{"compound": "TaRbSe3", "space_group": "Cmc21", "method": "r2SCAN+rVV10", "crystal density [g cm⁻³]": 5.89, "energy above the convex hull of competing phases [meV atom⁻¹]": -20, "cohesion energy [eV atom⁻¹]": 4.59}
{"compound": "NiLiSbO4", "space_group": "Imma", "method": "r2SCAN+U", "crystal density [g cm⁻³]": 5.33, "energy above the convex hull of competing phases [meV atom⁻¹]": 2}
{"compound": "Mn7O12As", "space_group": "P-4m2", "method": "DFT-r2SCAN", "crystal density [g cm⁻³]": 4.76, "energy above the convex hull of competing phases [meV atom⁻¹]": 168, "cohesion energy [eV atom⁻¹]": 4.78, "DOS at the Fermi level [per eV per atom]": 0.25}
{"compound": "AgRbI2", "space_group": "Cmcm", "method": "DFT-r2SCAN", "crystal density [g cm⁻³]": 4.46, "energy above the convex hull of competing phases [meV atom⁻¹]": 15, "cohesion energy [eV atom⁻¹]": 2.55}
{"compound": "WCoCsCl6", "space_group": "P-6m2", "method": "r2SCAN+U+rVV10", "crystal density [g cm⁻³]": 3.64, "energy above the convex hull of competing phases [meV atom⁻¹]": 52}
{"compound": "PtMg2H4", "space_group": "I4/mmm", "method": "r2SCANh", "crystal density [g cm⁻³]": 5.73, "energy above the convex hull of competing phases [meV atom⁻¹]": 20}
{"compound": "NiCs2As2", "space_group": "Cmcm", "method": "r2SCAN+rVV10", "crystal density [g cm⁻³]": 5.05, "energy above the convex hull of competing phases [meV atom⁻¹]": -36, "cohesion energy [eV atom⁻¹]": 3.08}
{"compound": "ThIr2Si2", "space_group": "I4/mmm", "method": "DFT-r2SCAN", "crystal density [g cm⁻³]": 13.03, "energy above the convex hull of competing phases [meV atom⁻¹]": 37, "cohesion energy [eV atom⁻¹]": 7.03, "DOS at the Fermi level [per eV per atom]": 0.35}
{"compound": "Mg3Sr2H10", "space_group": "C2/m", "method": "DFT-r2SCAN", "crystal density [g cm⁻³]": 2.50, "energy above the convex hull of competing phases [meV atom⁻¹]": 1, "cohesion energy [eV atom⁻¹]": 2.58}
{"compound": "Ti4C2N", "space_group": "P2/c", "method": "DFT-r2SCAN", "crystal density [g cm⁻³]": 4.81, "energy above the convex hull of competing phases [meV atom⁻¹]": -10, "cohesion energy [eV atom⁻¹]": 6.79, "DOS at the Fermi level [per eV per atom]": 0.40}
{"compound": "AlSrSbTe4", "space_group": "P2/c", "method": "DFT-r2SCAN", "crystal density [g cm⁻³]": 4.86, "energy above the convex hull of competing phases [meV atom⁻¹]": 67, "cohesion energy [eV atom⁻¹]": 3.21}
{"compound": "ThBa2Sb4", "space_group": "C2/m", "method": "DFT-r2SCAN", "crystal density [g cm⁻³]": 6.02, "cohesion energy [eV atom⁻¹]": 3.88, "DOS at the Fermi level [per eV per atom]": 0.354}
{"compound": "Ni2BaSi2O8", "space_group": "P-1", "method": "r2SCAN+U", "crystal density [g cm⁻³]": 4.59, "energy above the convex hull of competing phases [meV atom⁻¹]": 88}
{"compound": "HgI2", "space_group": "Cmc21", "method": "vdW-DF3-opt2", "crystal density [g cm⁻³]": 6.52, "energy above the convex hull of competing phases [meV atom⁻¹]": -48, "experiment": "density 6.094 g/cm³ (β (yellow, orthorhombic))"}
{"compound": "Cs2SeBr6", "space_group": "P-3m1", "method": "r2SCAN+rVV10", "crystal density [g cm⁻³]": 4.47, "energy above the convex hull of competing phases [meV atom⁻¹]": 39, "cohesion energy [eV atom⁻¹]": 2.53}
{"compound": "Sc2Mn4Ca3O11", "space_group": "Cm", "method": "r2SCAN+U", "crystal density [g cm⁻³]": 4.38, "energy above the convex hull of competing phases [meV atom⁻¹]": 71}
{"compound": "CaFe2O4", "space_group": "I-4", "method": "r2SCAN+U", "crystal density [g cm⁻³]": 3.36, "energy above the convex hull of competing phases [meV atom⁻¹]": 110, "experiment": "CaFe2O4 (Pnma): density 4.68 g/cm³"}
{"compound": "HfPS2", "space_group": "P-3m1", "method": "r2SCAN+rVV10", "crystal density [g cm⁻³]": 5.15, "energy above the convex hull of competing phases [meV atom⁻¹]": 61, "cohesion energy [eV atom⁻¹]": 5.39}
{"compound": "Ta5Co4Te6", "space_group": "P-3m1", "method": "r2SCAN+rVV10", "crystal density [g cm⁻³]": 9.22, "energy above the convex hull of competing phases [meV atom⁻¹]": 66, "cohesion energy [eV atom⁻¹]": 5.41, "DOS at the Fermi level [per eV per atom]": 0.15}
{"compound": "scotlandite (PbSO3)", "method": "DFT-r2SCAN", "crystal density [g cm⁻³]": 6.47, "energy above the convex hull of competing phases [meV atom⁻¹]": 100, "cohesion energy [eV atom⁻¹]": 4.25, "experiment": "density 6.456 g/cm³ (scotlandite, calculated from X-ray cell)"}
{"compound": "CuTiB", "space_group": "Pnma", "method": "DFT-r2SCAN", "crystal density [g cm⁻³]": 6.29, "energy above the convex hull of competing phases [meV atom⁻¹]": 194, "cohesion energy [eV atom⁻¹]": 5.35, "DOS at the Fermi level [per eV per atom]": 0.15}
{"compound": "FeMn2LiF8", "space_group": "P-1", "method": "r2SCAN+U", "crystal density [g cm⁻³]": 4.04}
{"compound": "TaCoAs", "space_group": "Pnma", "method": "DFT-PBE", "crystal density [g cm⁻³]": 12.43, "energy above the convex hull of competing phases [meV atom⁻¹]": -10, "cohesion energy [eV atom⁻¹]": 5.78, "DOS at the Fermi level [per eV per atom]": 0.73}
{"compound": "La3TiAs5", "space_group": "P63/mcm", "method": "DFT-r2SCAN", "crystal density [g cm⁻³]": 6.62, "energy above the convex hull of competing phases [meV atom⁻¹]": 23, "cohesion energy [eV atom⁻¹]": 4.87, "DOS at the Fermi level [per eV per atom]": 0.23}
{"compound": "HfW4C5", "space_group": "P63/mmc", "method": "DFT-r2SCAN", "crystal density [g cm⁻³]": 14.87, "cohesion energy [eV atom⁻¹]": 7.79, "DOS at the Fermi level [per eV per atom]": 0.25}
{"compound": "Zr3Co4Sn3", "space_group": "Imm2", "method": "DFT-r2SCAN", "crystal density [g cm⁻³]": 8.16, "energy above the convex hull of competing phases [meV atom⁻¹]": 14, "cohesion energy [eV atom⁻¹]": 5.00, "DOS at the Fermi level [per eV per atom]": 0.56}
{"compound": "HgTl2O2", "space_group": "P-3m1", "method": "r2SCAN+rVV10", "crystal density [g cm⁻³]": 9.57, "energy above the convex hull of competing phases [meV atom⁻¹]": 36, "cohesion energy [eV atom⁻¹]": 2.83}
{"compound": "Ne2MoS2", "space_group": "P3m1", "method": "r2SCAN+rVV10", "crystal density [g cm⁻³]": 3.50, "energy above the convex hull of competing phases [meV atom⁻¹]": 24, "cohesion energy [eV atom⁻¹]": 3.03}
{"compound": "Ti2LiO4", "space_group": "Imm2", "method": "DFT-r2SCAN", "crystal density [g cm⁻³]": 3.99, "energy above the convex hull of competing phases [meV atom⁻¹]": 37, "cohesion energy [eV atom⁻¹]": 6.25, "DOS at the Fermi level [per eV per atom]": 0.20}
{"compound": "PbPtCa", "space_group": "P-62m", "method": "DFT-r2SCAN", "crystal density [g cm⁻³]": 10.54, "energy above the convex hull of competing phases [meV atom⁻¹]": -34, "cohesion energy [eV atom⁻¹]": 4.33, "DOS at the Fermi level [per eV per atom]": 0.52}
{"compound": "BaCaAu2Ge2", "space_group": "P-3m1", "system": "no spin", "method": "DFT-r2SCAN", "crystal density [g cm⁻³]": 8.19, "cohesion energy [eV atom⁻¹]": 3.85, "DOS at the Fermi level [per eV per atom]": 0.399}
{"compound": "SrInSi", "space_group": "P63/mmc", "method": "DFT-r2SCAN", "crystal density [g cm⁻³]": 4.63, "energy above the convex hull of competing phases [meV atom⁻¹]": 76, "cohesion energy [eV atom⁻¹]": 3.40, "DOS at the Fermi level [per eV per atom]": 0.31}